Computed values

| crystal | case | method | remark | median energy of its other sites above the most stable [eV] |
|---|---|---|---|---|
| added oxygen atom in amorphous Ir45Ta55 | mean over cells | r2SCAN on a learned potential's geometries | a learned potential made the glass; too high, as those sites weren't relaxed in DFT | 2.24 |
| added oxygen atom in amorphous WN | mean over cells | r2SCAN on a learned potential's geometries | a learned potential made the glass; too high, as those sites weren't relaxed in DFT | 2.76 |
| an extra O atom in amorphous Ti42Si8N50 | mean over cells | r2SCAN on a learned potential's geometries | a learned potential made the glass; too high, as those sites weren't relaxed in DFT | 3.67 |